Computed values

Zr4NbTe4 (No. 87) by r²SCAN+DMFT at 600 K with a fixed double counting, paramagnetic → theoretical paramagnetic-phase band gap from dynamical mean-field theory 0.0 eV, DMFT mass enhancement 1.01, linear specific-heat coefficient γ (DMFT, per f.u.) 9.5 mJ/(mol K²), instantaneous on-site magnetic moment m_inst (DMFT) 1.599 μB, long-time local moment from DMFT 0.03 μB
Ti7Sn3H2 (Cmmm) by PBEsol+DMFT at 600 K with a fixed double counting, paramagnetic → theoretical paramagnetic-phase band gap from dynamical mean-field theory 0.0 eV, DMFT mass enhancement 1.34, linear specific-heat coefficient γ (DMFT, per f.u.) 33.5 mJ/(mol K²), largest single-axis instantaneous local moment from dynamical mean-field theory 1.67 μB, maximum persistent local magnetic moment along one axis in the paramagnetic state (DMFT) 0.31 μB
Fe3CoGa (No. 166) by r²SCAN+rVV10 → magnetic moment 1.83 μ_B/atom
Ir2B3 (No. 194) by DFT (r2SCAN) → magnetic moment 0.00 μ_B/atom
BaSe2O5 (No. 14) by DFT (r2SCAN) → formation energy -1.59 eV/atom
rocksalt CaO by r²SCAN+rVV10 → density 3.41 g/cc, energy relative to the most stable decomposition products -976 meV per atom, cohesive energy Ec 5.81 eV/atom [measured: density = 3.4 g/cm³ (lime, cubic), cohesive energy = 1062 kJ/mol (standard enthalpy of atomization)]
Sr2IrO5 (No. 33) by r²SCAN+rVV10 → density 6.93 g/cc, energy relative to the most stable decomposition products -1 meV per atom, cohesive energy Ec 5.34 eV/atom
Ti5Rh (101) (No. 63) by DFT (r2SCAN) → E_surf 1.85 J/m²
NbNi (No. 166) by DFT (r2SCAN) → incompressibility 209 GPa
CsLaCdTe3 (No. 63) by hybrid DFT (HSE06) → theoretical bandgap 2.46 eV
Ca2InOsO6 (P21/c) by DFT (r2SCAN) → density 6.53 g/cc, energy relative to the most stable decomposition products 0 meV per atom, cohesive energy Ec 5.42 eV/atom
SrSiF6 (No. 166) by hybrid DFT (HSE06) → theoretical Eg^dir 10.20 eV
Fe6GeB2 (Immm), (211) surface by DFT (r2SCAN) → E_surf 1.98 J/m²
Cs2Li2SiO4 (No. 2) by DFT (r2SCAN) → incompressibility 44 GPa
Al8BiAs7 (F-43m) by QSGW → theoretical bandgap 1.88 eV
aluminate sodalite Ca4Al6O12Te by diffusion Monte Carlo on cohesion (with LDA's fixed nodes) → DMC cohesive energy 6.041 eV/atom
TiTa2B2 (No. 127) by DFT (r2SCAN) → shear modulus μ 178 GPa, modulus of elasticity in tension 431 GPa
KMnO4 (No. 14), no spin by r²SCAN+rVV10 → density 2.95 g/cc, cohesive energy Ec 4.22 eV/atom [measured: KMnO4 (Pnma): density = 2.7 g/cm³ (given as specific gravity), cohesive energy = 2203.8 kJ/mol (enthalpy of atomisation at 298.15 K)]
La3VO6 (No. 36) by hybrid DFT (HSE06) → theoretical Eg^dir 2.59 eV, density 5.88 g/cc, energy relative to the most stable decomposition products 55 meV per atom
Fe4AlGe (No. 12) by DFT (r2SCAN) → formation energy -0.11 eV/atom
Sc2Ni2Sn (No. 127) by DFT (r2SCAN) → density 6.44 g/cc, energy relative to the most stable decomposition products 12 meV per atom, cohesive energy Ec 4.72 eV/atom, D(EF) 0.70 per eV per atom
scheelite-type KIO4 (001) by DFT (r2SCAN) → ionization potential (IP) 8.22 eV
NdIr3Ga2 (No. 191) by DFT (r2SCAN) → density 13.69 g/cc, energy relative to the most stable decomposition products -27 meV per atom, D(EF) 0.53 per eV per atom
FeCo3Al2 (P-3m1), double counting: fixed, bands: r2scan, kelvin: 600 by r²SCAN+DMFT at 600 K with a fixed double counting, paramagnetic → theoretical paramagnetic-phase band gap from dynamical mean-field theory 0.0 eV, maximum persistent local magnetic moment along one axis in the paramagnetic state (DMFT) 2.52 μB, largest single-axis instantaneous local moment from dynamical mean-field theory 2.75 μB